Calculated properties

Task: estimate the transition-state theory on ωB97M-V//r2SCAN+rVV10 result for MoOF4 adsorbed on amorphous SiO2 with 4.1×10¹⁴ OH/cm² (1.45 nm² cell, gas at 10 Pa) (remark: not checked against measurements; one patch of a glass that a learned potential made; the slab has a lower form).
Answer: log10 of the equilibrium site occupancy (fraction of sites) by the intact molecule at 250 °C, neglecting reactions -4.2